First-principles data

rock-salt TaC [Fm-3m], wavelength: 633, thickness: 10 by r²SCAN → mean absorption cross section per unit volume of a small sphere in water at wavelengths from 400 to 700 nm 29.6 μm² per μm³, mean absorption cross section per unit volume of a small sphere in water at wavelengths from 700 to 1350 nm 3.3 μm² per μm³, avg. imaginary dielectric constant from band-to-band transitions (800–2500 nm) 12.1
Ti2VTe4 [C2/m, monoclinic] by r²SCAN+rVV10 → mean absorption cross section per unit volume of a small sphere in water at wavelengths from 400 to 700 nm 12.0 μm² per μm³
Ti6SnSb [Pm-3], wavelength: 633, thickness: 10 by GGA-PBEsol → mean absorption cross section per unit volume of a small sphere in water at wavelengths from 400 to 700 nm 16.9 μm² per μm³, mean absorption cross section per unit volume of a small sphere in water at wavelengths from 700 to 1350 nm 5.1 μm² per μm³, avg. imaginary dielectric constant from band-to-band transitions (800–2500 nm) 39.9
Ag3O [P-31m, trigonal], wavelength: 633, thickness: 10 by GGA-PBEsol → mean absorption cross section per unit volume of a small sphere in water at wavelengths from 400 to 700 nm 15.8 μm² per μm³, mean absorption cross section per unit volume of a small sphere in water at wavelengths from 700 to 1350 nm 4.9 μm² per μm³, avg. imaginary dielectric constant from band-to-band transitions (800–2500 nm) 10.9
Pd6SnBi2 [Pnma], wavelength: 633, thickness: 10 by r²SCAN+rVV10 → mean absorption cross section per unit volume of a small sphere in water at wavelengths from 400 to 700 nm 18.9 μm² per μm³, mean absorption cross section per unit volume of a small sphere in water at wavelengths from 700 to 1350 nm 4.8 μm² per μm³, avg. imaginary dielectric constant from band-to-band transitions (800–2500 nm) 47.3
Ag3TeSe4 [Cmmm, orthorhombic], wavelength: 633, thickness: 10 by GGA-PBEsol → mean absorption cross section per unit volume of a small sphere in water at wavelengths from 400 to 700 nm 21.3 μm² per μm³, mean absorption cross section per unit volume of a small sphere in water at wavelengths from 700 to 1350 nm 3.4 μm² per μm³, avg. imaginary dielectric constant from band-to-band transitions (800–2500 nm) 47.4